{"compound": "Hf₃O₄H₄", "space_group": "#11", "system": "element: Hf", "method": "r2SCAN, with a core hole", "site-averaged hafnium 4f7/2 XPS binding energy calculated with a core hole [eV]": 16.94, "ΔE_B of Hf 4f7/2 (max − min over sites) [eV]": 0.45}